Computed values

Q: What does DD-PBE0 on HSE06 geometries give for a H_{i}-V_{O} pair in zircon-type hafnium orthosilicate (charge 0, spin 1/2, about Cs symmetry, nucleus: Si with 1 H at 1.47 Å and 3 O at 1.62 Å, 3.18 Å from the atom with the most spin) (remark: this charge is never the stable one; the isotropic part lacks core polarization)?
A: The isotropic ²⁹Si hyperfine coupling a is -330 MHz and the axial ²⁹Si hyperfine coupling b (A∥ = a + 2b) is -10.2 MHz.

Task: estimate the PBEsol on HSE06 geometries result for the N_{i} defect in 4H-silicon carbide (4H polytype, charge +2, spin 1/2, about Cs symmetry, nucleus: Si with 4 C at 1.84 to 1.90 Å, 2.65 Å from the atom with the most spin) (remark: the isotropic part lacks core polarization).
Answer: isotropic ²⁹Si hyperfine coupling a -47.5 MHz and axial ²⁹Si hyperfine coupling b (A∥ = a + 2b) -13.2 MHz

Task: estimate the HSE result for a V_{O}-F_{O} pair in α-quartz silicon dioxide (charge 0, spin 1/2, about C1 symmetry, nucleus: Si with 3 O at 1.62 to 1.63 Å and 1 Si at 2.40 Å, 2.4 Å from the atom with the most spin) (remark: the isotropic part lacks core polarization).
Answer: isotropic ²⁹Si hyperfine coupling a -247 MHz and axial ²⁹Si hyperfine coupling b (A∥ = a + 2b) -12.0 MHz

Task: estimate the HSE result for a V_{Si}-B_{Si} pair in diamond cubic silicon (Fd-3m) (charge -1, spin 1, about C3v symmetry, nucleus: Si with 4 Si at 2.36 to 2.37 Å, 3.99 Å from the atom with the most spin, mean of 6 alike) (remark: the isotropic part lacks core polarization).
Answer: isotropic ²⁹Si hyperfine coupling a -13.3 MHz and axial ²⁹Si hyperfine coupling b (A∥ = a + 2b) -2.00 MHz

Task: estimate the r2SCAN on HSE06 geometries result for Al on Si's site next to interstitial O in beta-Si3N4 (P63/m) (charge 0, spin 1/2, about C1 symmetry, nucleus: Si with 4 N at 1.72 to 1.74 Å, 3.07 Å from the atom with the most spin) (remark: the isotropic part lacks core polarization).
Answer: isotropic ²⁹Si hyperfine coupling a 13.0 MHz and axial ²⁹Si hyperfine coupling b (A∥ = a + 2b) -0.28 MHz